Calculated properties

PBEsol run on Hf2TaTi3N6 (space group R32) finished: elastic constant C33 = 610.0 GPa, elastic constant C44 = 106.7 GPa, Poisson's ratio (Hill average) = 0.270, longitudinal speed of sound in a polycrystal = 6.987 km/s, transverse speed of sound in a polycrystal = 3.920 km/s, elastic Debye temperature = 598.4 K
PBEsol run on NiZnP (space group P4/nmm) finished: elastic constant C33 = 286.0 GPa, elastic constant C44 = 62.19 GPa, Drude plasma energy (mean over directions) = 4.984 eV, Drude plasma energy (in the basal plane) = 5.318 eV, Drude plasma energy (along c) = 4.239 eV, resistivity times mean free path, ρλ (mean over directions) = 11.09 10⁻¹⁶ Ω m²
PBEsol run on HfBi2MgO6 (space group R3) finished: elastic constant C33 = 137.1 GPa, elastic constant C44 = 45.69 GPa, Poisson's ratio (Hill average) = 0.304, longitudinal speed of sound in a polycrystal = 4.275 km/s, transverse speed of sound in a polycrystal = 2.266 km/s, elastic Debye temperature = 317.8 K
PBEsol run on CoScH6 (space group R-3m) finished: elastic constant C33 = 159.9 GPa, elastic constant C44 = 41.83 GPa, Poisson's ratio (Hill average) = 0.263, longitudinal speed of sound in a polycrystal = 6.874 km/s, transverse speed of sound in a polycrystal = 3.896 km/s, elastic Debye temperature = 702.4 K